Computed values

Task: estimate the PBEsol with a finer k-mesh on r²SCAN+rVV10 geometries result for a shorted parallel-plate capacitor made of (0001)-oriented WZ Al0.67Sc0.33N and (111)-oriented, titanium-terminated TiN electrodes (8 cation planes thick, ordered alloy with zigzag chains of the rarer cation, rock-salt TiN strained to fit the film, single domain, with 1/3 O added for each outermost cation at its top interface, polarized toward the top interface) (remark: not checked against measurements; the electrode is strained by up to 5.6%; includes any change in the interface's reconstruction).
Answer: energy change from the stoichiometric interface (relative to O2 at 0 K, uncorrected) -4.87 eV per O added

Task: estimate the r²SCAN+rVV10 on rescaled r²SCAN geometries result for interstitial S in AuAl2 (Fm-3m) (S takes a site of Au and pushes that atom out, under 1 bar of S2, if no compound forms) (remark: not checked against measurements; the lowest interstitial has a host atom off its site, which may take a high barrier to reach; in the undisturbed crystal it would dissolve less, bind to vacancies more strongly and perhaps move faster).
Answer: log10 of the solubility in S atoms per host atom (100 °C) -16.5, log10 of the solubility in S atoms per host atom (400 °C) -11.0 and log10 of the solubility in S atoms per host atom (800 °C) -8.4